Calculated properties

Compound, Space group, System, Theory, Remark, Result
In3P2As, Imm2, "Si substituting for As, 11.1% Si", PBEsol, doubtful, net spin moment of the cell 0.215 μB; largest spin moment on one atom 0.026 μB
wakefieldite (YVO4), -, "neutral missing vanadium atom (Va_V), 36-atom simulation cell", LAK, -, net spin moment of the cell 1 μB; largest spin moment on one atom 0.397 μB
MgZn2O3, P3m1, "N substituting for O (next to 3 Mg and 1 Zn), 8.33% N", PBEsol, -, net spin moment of the cell 1.001 μB; largest spin moment on one atom 0.237 μB
tetragonal ordered AlP0.5As0.5, "P-4m2, no. 115", "neutral missing Al atom (V_Al), 32-atom simulation cell", PBE+D3(BJ), "doubtful: the moment doesn't fit the electron count, so bands are partly filled on this k-mesh", net spin moment of the cell 1.667 μB; largest spin moment on one atom 0.161 μB
rhombohedral GaBP2, "R3m, no. 160", "P-site S (S_P) (next to 3 B and 1 Ga), biaxial ε∥ = +1.6% in (0001) ({111} in cubic indices), 1/14 substitution", LDA, "doubtful: the moment doesn't fit the electron count, so bands are partly filled on this k-mesh", net spin moment of the cell 0.777 μB; largest spin moment on one atom 0.072 μB
cubic perovskite KMnF3, -, "Mn-site Cu (Cu_Mn), with 25% copper", PBE, not the ground state, net spin moment of the cell 14 μB; largest spin moment on one atom 4.313 μB
wurtzite CdS, P63mc, "Mn substituting for Cd, 1 in 18", PBE, -, net spin moment of the cell 5 μB; largest spin moment on one atom 4.092 μB
WMoS2Te2, P3m1, "Fe substituting for W, 1 in 4", rev-vdW-DF2, -, net spin moment of the cell 2.003 μB; largest spin moment on one atom 1.861 μB
InGaSe2, P-6m2, "neutral In vacancy, 32-atom cell", PBE+D3(BJ), "doubtful: the moment doesn't fit the electron count, so bands are partly filled on this k-mesh", net spin moment of the cell 0.554 μB; largest spin moment on one atom 0.025 μB
rhombohedral InGaAl2O6, "R3, no. 146", "In-site Cd (Cd_In), 1 of 4 replaced", PBE, -, net spin moment of the cell 0.999 μB; largest spin moment on one atom 0.096 μB
beta-Si3N4, -, "neutral missing N atom (V_N) (site 2 of 2), 28-atom simulation cell", LDA, doubtful, net spin moment of the cell 0.272 μB; largest spin moment on one atom 0.092 μB
rhombohedral In2Ga2P3As, "R3m, no. 160", "neutral missing In atom (V_In) (next to 4 P), 32-atom simulation cell", PBEsol, doubtful, net spin moment of the cell 0.185 μB; largest spin moment on one atom 0.044 μB
tetragonal ordered Mg0.5Zn0.5O, "P-4m2, no. 115", "neutral missing Zn atom (V_Zn), 32-atom simulation cell", PBEsol, -, net spin moment of the cell 2 μB; largest spin moment on one atom 0.268 μB
monoclinic ordered In0.8Ga0.2P, "Cm, no. 8", "neutral missing In atom (V_In) (site 4 of 4), 30-atom simulation cell", PBE, doubtful, net spin moment of the cell 0.999 μB
hexagonal La2O3, "P6/mmm, no. 191", "neutral missing La atom (V_La), +2% biaxial strain in the (0001) plane, 30-atom supercell", PBEsol, "doubtful: the moment doesn't fit the electron count, so bands are partly filled on this k-mesh", net spin moment of the cell 1.8 μB; largest spin moment on one atom 0.103 μB
monoclinic LuYTa2O8, "C2, no. 5", "O-site N (N_O) (site 1 of 4), with 6.25% nitrogen", r2SCAN, -, net spin moment of the cell 1 μB; largest spin moment on one atom 0.583 μB